Simulation summary

Task: estimate the DFT (r2SCAN) result for Ar solute atom at the Σ9 (114) symmetric tilt grain boundary about the [1-10] axis in body-centred cubic Mo (areal solute density 1/0.84 nm⁻²) (remark: this method missed its lab check).
Answer: E_seg at the most favorable segregation site, relative to a substitutional site in bulk Mo (negative if bound) -2.71 eV